Calculated properties

compound & system & method & remark & ¹¹⁵In NMR quadrupolar coupling parameter C_Q [MHz] \\
\hline
a-InGaZnO$_{4}$ (cooling rate 3 K/ps) & In atom (bonded to 6 O; 3.24 Å from the defect) at interstitial H (charge -1; as H on metal; nearest metals In at 1.8 Å, Ga at 2.7 Å, Zn at 2.9 Å, Ga at 2.9 Å and In at 2.9 Å) & HSE06 on r2SCAN geometries & such values missed their lab check, which had only other elements; a learned potential made the glass; usually not the lowest form at this charge; includes a lasting rearrangement of the glass & 228 \\